Computed values

With r²SCAN, we obtain for a nanosheet of Pb2SSe a hole conductivity effective mass (directional harmonic mean) of 0.245 m_0. With r²SCAN, we obtain for Nb3Ni5Sb5 (C2, no. 5) a hole conductivity effective mass (directional harmonic mean) of 0.926 m_0. Calculations on CaZn2TeO6 (R3, no. 146) with HSE06 yield a hole conductivity effective mass (directional harmonic mean) of 3.533 m_0. With r²SCAN, we obtain for Al5NP3As (Imm2, no. 44) (remark: doubtful) a hole conductivity effective mass (directional harmonic mean) of 0.421 m_0. With PBEsol, we obtain for SrMg2Ti2O7 (Cm, no. 8) (remark: doubtful) a hole conductivity effective mass (directional harmonic mean) of 1.801 m_0. With TPSS, we obtain for Fr2ScAgCl6 (Fm-3m) a hole conductivity effective mass (directional harmonic mean) of 0.983 m_0. With TASK, we obtain for Ta2VO6 (P-31m, no. 162) (remark: doubtful) a hole conductivity effective mass (directional harmonic mean) of 3.714 m_0. With HLE17, we obtain for Ga2SeS4 (I4/m) (remark: doubtful) a hole conductivity effective mass (directional harmonic mean) of 2.006 m_0. Calculations on RbK4CuSb2 (R-3m, no. 166) with PBEsol yield a hole conductivity effective mass (directional harmonic mean) of 0.848 m_0, a shear modulus (VRH average) of 5.45 GPa, a Young's modulus (Voigt–Reuss–Hill average) of 14.76 GPa, a second-order elastic constant C11 of 32.74 GPa and a second-order elastic constant C12 of 12.34 GPa. With r²SCAN, we obtain for Cs4IrS3O (P1, no. 1) (remark: not the ground state) a hole conductivity effective mass (directional harmonic mean) of 3.435 m_0, a shear modulus (VRH average) of 7.25 GPa, a Young's modulus (Voigt–Reuss–Hill average) of 19.10 GPa, a Γ-point frequency of the computational cell's topmost phonon branch of 651.5 cm⁻¹, a highest spin moment of any atom of 1.151 μB and an enthalpy of mixing ΔH_mix from the C2/m end members Cs4IrO4 and Cs4IrS4 of 14.71 meV atom⁻¹. With PBEsol, we obtain for YLuGe2O7 (C2, no. 5) (remark: doubtful: two programs disagree under PBEsol) a hole conductivity effective mass (directional harmonic mean) of 2.242 m_0. With r²SCAN, we obtain for RbBrF2 (R-3m) a hole conductivity effective mass (directional harmonic mean) of 2.880 m_0.